Simulation summary

crystal & symmetry & functional & result \\
\hline
TlSrTeBr & R3m, #160 & r2SCAN+rVV10 & electron eff. mass (ab plane) 0.26 mₑ; effective electron mass in the c direction 0.48 mₑ \\
Tl3Y2SbSe6 & C2/m, #12 & r2SCAN+rVV10 & me* at 3° from [10−1] 0.12 mₑ; me* at 4° from [101] 0.40 mₑ; electron effective mass along the b axis 0.45 mₑ \\
Rb3Hg2NiF9 & P-3m1 & r2SCAN+U & electron eff. mass (ab plane) 0.44 mₑ; effective electron mass in the c direction 0.51 mₑ \\
KAuO2 & Cmcm, #63 & r2SCAN & effective electron mass in the c direction 0.60 mₑ; electron effective mass along the b axis 1.8 mₑ; electron effective mass along [100] 4.3 mₑ \\
Mo2O5 & Pmmn, #59 & r2SCAN+U+rVV10 & electron effective mass along [100] 0.40 mₑ; effective electron mass in the c direction 0.73 mₑ; electron effective mass along the b axis 47 mₑ \\
EuB2S4 & P21/c & r2SCAN & me* at 2° from [101] 1.3 mₑ; effective mass of electrons in the [10−1] direction 1.5 mₑ; electron effective mass along the b axis 2.1 mₑ \\
Pb2HgO2IBr & Cm, #8 & r2SCAN+rVV10 & electron effective mass along the b axis 0.44 mₑ; electron effective mass at 7° from the normal to the bc plane 0.46 mₑ; electron mass 7° off the c-axis 0.67 mₑ \\
La2V2N5 & P1, #1 & r2SCAN & electron effective mass at 2° from the a axis 1.1 mₑ; effective electron mass at 2° to the b* axis 5.0 mₑ; electron mass 19° off the c-axis 10 mₑ \\